Calculated properties

- TaTi5C3 (space group R3): r2SCAN meta-GGA volume 13 Å³ per atom
- MgLa2Y (space group P4mm): rMS-RPBEl volume 33 Å³ per atom